DFT results

Cu2GaAlSe2S2 in C2 by DFT-r2SCAN -> lattice contribution to the thermal conductivity at 300 K, maximized over direction (Boltzmann equation, r2SCAN functional) 6.95 W m⁻¹ K⁻¹
monoclinic La3BiS6 in #11, temperature: 300 by DFT-r2SCAN -> lattice contribution to the thermal conductivity at 300 K, maximized over direction (Boltzmann equation, r2SCAN functional) 1.55 W m⁻¹ K⁻¹, isotope-pure κ_ph at T = 300 K, averaged over directions (BTE, r2SCAN) 1.08 W m⁻¹ K⁻¹, four-phonon (4ph) share of scattering among the phonons responsible for heat transport at 300 K from the Peierls–Boltzmann equation in r2SCAN 15.4 %, MFP below which phonons contribute 50% of κ_lat at 300 K (r²SCAN, BTE) 5.4 nm, κ_ph,a (300 K, r2SCAN BTE) 0.89 W m⁻¹ K⁻¹, component of the lattice thermal conductivity tensor along b at 300 K (DFT-r2SCAN, BTE) 1.55 W m⁻¹ K⁻¹
tetragonal CuBeGaSe3 in #122, temperature: 300 by DFT-r2SCAN -> lattice contribution to the thermal conductivity at 300 K, maximized over direction (Boltzmann equation, r2SCAN functional) 9.72 W m⁻¹ K⁻¹, isotope-pure κ_ph at T = 300 K, averaged over directions (BTE, r2SCAN) 9.09 W m⁻¹ K⁻¹, four-phonon (4ph) share of scattering among the phonons responsible for heat transport at 300 K from the Peierls–Boltzmann equation in r2SCAN 9.2 %, MFP below which phonons contribute 50% of κ_lat at 300 K (r²SCAN, BTE) 218.8 nm, κ_ph,a (300 K, r2SCAN BTE) 9.72 W m⁻¹ K⁻¹, component of the lattice thermal conductivity tensor along b at 300 K (DFT-r2SCAN, BTE) 9.72 W m⁻¹ K⁻¹
tetragonal ordered Mg0.5Cd0.5Te in #115 by DFT-r2SCAN -> lattice contribution to the thermal conductivity at 300 K, maximized over direction (Boltzmann equation, r2SCAN functional) 6.21 W m⁻¹ K⁻¹, lattice thermal conductivity enhancement on isotopic purification at 300 K (r2SCAN) 2.4 %